clean W(110), bis(ethylbenzene)molybdenum adsorbed on a full inhibitor layer of butanal (bound by butanal → C4H7O* + ½ H2; 4.0 per nm²), lateral cell area: 1.48 nm²
functional: r²SCAN+rVV10
remark: not checked against measurements
molecular adsorption energy (negative if bound): -0.81 eV